{"formula": "beta-Ga2O3", "sg": "C2/m", "case": "W dopant on a Ga site, charge 0, spin 3/2, on the Ga site with 6 O at a mean 2.00 Å, about Cs symmetry, nucleus: W with 6 O at 2.07 to 2.14 Å, part of the defect and with the most spin", "xc": "DD-PBE0 on HSE06 geometries", "remark": "transition-metal guests' couplings missed their lab check; much of the isotropic part may be the PAW potential's error; the PAW potential made test molecules' isotropic parts too large; the orbital term is left out, and may be large; the isotropic part lacks core polarization", "¹⁸³W Fermi contact coupling a_iso [MHz]": -185}
{"formula": "monoclinic HfO2", "sg": "P21/c", "case": "Ca on Hf's site next to W on Hf's site, charge -1, spin 1/2, about C1 symmetry, nucleus: W with 7 O at 1.90 to 2.22 Å, part of the defect and with the most spin", "xc": "PBEsol on HSE06 geometries", "remark": "transition-metal guests' couplings missed their lab check; much of the isotropic part may be the PAW potential's error; the PAW potential made test molecules' isotropic parts too large; the orbital term is left out, and may be large; the isotropic part lacks core polarization", "¹⁸³W Fermi contact coupling a_iso [MHz]": -114}